Calculated properties

We ran r2SCAN+rVV10 on layered hexagonal (held flat) AlN with Li on 8.33% of the cation sites and V on 8.33% of the cation sites (stress-free, one quasi-random Al40Li4V4N48 cell) and found that its average Bader charge of Al is 2.52 e, its average Bader charge of Li is 0.87 e, its average Bader charge of V is 2.02 e and its average Bader charge of N is -2.34 e. When Hf$_{0.5}$Zr$_{0.5}$O$_{2}$:Al,F (Pbcn, Al cation fraction 6.25%, F anion fraction 3.12%) (stress-free, one quasi-random Hf15Zr15Al2O62F2 cell) is calculated with r2SCAN+rVV10, the average Bader charge of Al is 2.61 e, the average Bader charge of Hf is 2.73 e, the average Bader charge of Zr is 2.70 e, the average Bader charge of O is -1.37 e and the average Bader charge of F is -0.86 e.